Calculations on CoI3 (space group No. 12) (-0.8% [010] uniaxial strain) with r2SCAN+rVV10 yield a strain energy of 0.445 meV/atom and a longitudinal stress in uniaxial tension (+) or compression (−) of -0.515 GPa.

With PET-OMat-S (machine-learned potential), we obtain for Nb4Mo3Ru (space group No. 47) (ε_biax = +2% in the (001) plane, all other strains zero) a strain energy of 19.07 meV/atom and an average in-plane normal stress (+ tensile, − compressive) of 8.726 GPa.

Calculations on Cs3AuGe4 (space group Pmmn) (-1% uniaxial strain along [010]) with PBEsol yield a strain energy of 0.246 meV/atom and a longitudinal stress in uniaxial tension (+) or compression (−) of -0.213 GPa.

Calculations on ordered Al0.5Ga0.5N (space group No. 156) (+2.4% [0001] uniaxial strain) with MACE-MPA-0+D3(BJ) (machine-learned potential) yield a strain energy of 6.971 meV/atom and a longitudinal stress in uniaxial tension (+) or compression (−) of 8.574 GPa.